Calculated properties

[r2SCAN+rVV10] pristine InP(110), reaction AsH2C(CH3)3(g) → AsHC(CH3)3* + H* (dissociative adsorption; AsHC(CH3)3 goes to the In atom and H to the P atom) at two top atoms that surface each other across a trough (bare In and bare P), cell area 1.47 nm²: new As-In bond length in the product = 2.64 Å, new H-P bond length in the product = 1.42 Å